Calculated properties

Ag2NOF7 (space group P1), (110) slab | r2SCAN+rVV10 | E_surf: 0.21 J/m^2